According to r²SCAN+SOC, Sn7Si5C2 in R3m has a V/N of 23.3 Å^3/atom.

According to N12, MgCu₂GeTe₄ in I-42m, #121 has a V/N of 28.0 Å^3/atom.